Simulation summary

Q: What does PET-OMat-S (machine-learned potential) give for a neutral Se vacancy (site 2 of 2) in Cd4Mg2S3Se3 (P-3m1) (36-atom cell, from the pure elements)?
A: The formation enthalpy is 1.83 eV.

Experimentally, bulk ZnTe (zinc blende, F-43m) has a band gap of 2.25 eV.
Task: estimate the PBEsol result for the (110) facet of ZnTe (F-43m, cubic) (10.9 Å thick film).
Answer: calculated band-gap energy 1.61 eV

Q: What does PBE+D3 give for the (001) surface of Au4Ag (C2/m) (18.4 Å film) (remark: doubtful: it includes the strain energy of another functional's geometry)?
A: The surface formation energy is 1.58 J/m2.

Q: What does PBE give for the (001) facet of ferruccite (NaBF4) (Cmcm, orthorhombic) (3.4 Å thick film)?
A: The VBM depth below vacuum is 9.08 eV.

Q: What does PBE give for SrZn2AsSb (P3m1, trigonal)?
A: The DOS within ~0.2 eV of E_F is 0.034 states/eV per atom.

Q: What does MACE-MPA-0+D3(BJ) (machine-learned potential) give for Mg2VBr6 (P-31m, trigonal)?
A: The Hill-averaged shear modulus G_H is 25.33 GPa, the isotropic Young's modulus in the Voigt–Reuss–Hill (VRH) scheme is 63.46 GPa, the elastic stiffness c11 is 73.35 GPa, the elastic stiffness c12 is 26.98 GPa, the elastic stiffness c13 is 27.73 GPa and the elastic stiffness c33 is 73.55 GPa.

Q: What does PBE give for the (11-20) facet of SnZnSeTe (R3m, rhombohedral) (4.1 Å thick film)?
A: The electron affinity χ is 3.61 eV.

Task: estimate the PBEsol result for MnP-type ZrTe (Pnma, orthorhombic).
Answer: heat of formation -0.95 eV/atom